DFT results

- amorphous phase of In-Ga-Zn-O with 2:1:3 cation stoichiometry, O atom (bonded to 1 In and 3 Zn at 1.94 to 2.21 Å), pristine structure from quench run 7: HSE06 on r²SCAN geometries (remark: such values missed their lab check; a learned potential made the glass) quadrupole coupling C_Q of ¹⁷O -2.03 MHz
- cubic SrTiO3 (Pm-3m) with Ce on 6.25% of the Sr sites (1.0×10²¹ cm⁻³), periodic array of neutral dopants, at the undoped r2SCAN lattice, no spin-orbit coupling: LAK on r²SCAN geometries (remark: not checked against measurements; forms that distort the whole host were lower) Fermi level above the conduction band edge (undoped host with as many electrons in jellium) 0.149 eV
- zinc- and hafnium-codoped wurtzite Al0.75Sc0.25N, with 2.08% and 2.08% of cation sites occupied, respectively, σ = 0, Al34Sc12HfZnN48 SQS (one configuration), homogeneous P reversal, wurtzite → h-BN-like → inverted wurtzite: LDA (remark: the same calculation in r2SCAN+rVV10 missed its lab check; real films switch at far lower fields) intrinsic coercive field from the path's steepest slope (forward) 12.3 MV/cm, intrinsic coercive field from the path's steepest slope (backward) 11.5 MV/cm
- anatase TiO2 (space group I41/amd), Co on Ti's site, net spin 3 μB at charge +2 and 2 μB at charge +1, in a metastable form at charge +1: HISS (remark: the same atoms are lower as another defect; the spin is unsure; the carrier changes its orbital on the way; the host also self-traps holes; from an extrapolated curve; such barriers missed their lab check, and real ones can be far lower) classical capture barrier from the configuration-coordinate curves (hole capture at charge +1) 0.04 eV
- CoSi2 (space group Fm-3m), solute K atoms, element-rich limits at μ_i = μ_i(pure element) or where a vacancy formation energy reaches zero, other compounds neglected: optB86b-vdW on r²SCAN geometries (remark: the same calculation in r2SCAN missed its lab check; this route is in doubt) equilibrium activation energy of diffusion by Si vacancies, from its most stable site (Co-rich) 1.19 eV, equilibrium activation energy of diffusion by Si vacancies, from its most stable site (Si-rich) 2.19 eV
- Ge(100)-(2×1), SH + H on every dimer, non-alternating (all SH on the same side of the dimer row), reaction S-H* + ZnEt2 → S-ZnEt* + C2H6 (first ligand exchange), 1.28 nm² supercell: rev-vdW-DF2//r²SCAN+rVV10 (remark: r2SCAN+rVV10 missed its lab check on barriers) activation barrier (from the adsorbed state) 0.55 eV, transition-state energy (relative to the separated reactants) 0.02 eV, reverse barrier (from the adsorbed products) 1.86 eV, overall barrier (largest rise from any state to a later one, desorption included) 0.55 eV
- transition state for the protolysis reaction TaI5 + CH3CH(CH3)OH → Ta(CH3CH(CH3)O)I4 + HI in the gas phase, on the singlet surface: ωB97X-D3(BJ) Ta-I distance (breaking bond) 3.01 Å, Ta-I Mayer bond order (breaking bond) 0.55, H-O distance (breaking bond) 1.44 Å, H-O Mayer bond order (breaking bond) 0.18, Ta-O distance (forming bond) 1.96 Å, Ta-O Mayer bond order (forming bond) 0.91
- cubic diamond (C), substitutional In impurity, charge 0, spin 1/2, about C3v symmetry, nucleus: C with 4 C at 1.49 to 1.56 Å, 1.49 Å from the atom with the most spin, mean of 3 alike: HSE06 principal ¹³C hyperfine value (smallest in size) -12.8 MHz, principal ¹³C hyperfine value (middle in size) -18.9 MHz, principal ¹³C hyperfine value (largest in size) -20.6 MHz, core-polarization part of the isotropic ¹³C hyperfine coupling -0.11 MHz